- a free-standing (100) film of 12 cation layers cut from anatase (I41/amd) TiO2, bare: LDA on r2SCAN+rVV10 geometries (remark: not checked against measurements) E_surf (mean of both faces) 0.92 J/m^2, magnitude of the vacuum-level offset between the two faces 0.02 eV